DFT results

Within r2SCAN on HSE06 geometries, Ni on Ga's site in wurtzite GaN (space group P63mc) (charge 0, spin 3/2, about C3v symmetry, nucleus: Ga with 4 N at 1.94 to 1.96 Å, 3.17 Å from the atom with the most spin, mean of 3 alike, the lower in isotropic coupling's size of 2 such) (remark: the isotropic part lacks core polarization; in a test radical the isotropic part was over 25% off the all-electron value) is found to have a gallium-69 contact hyperfine constant of -4.39 MHz and a dipolar hyperfine coupling T(⁶⁹Ga) (A∥ = A_iso + 2T) of 0.90 MHz.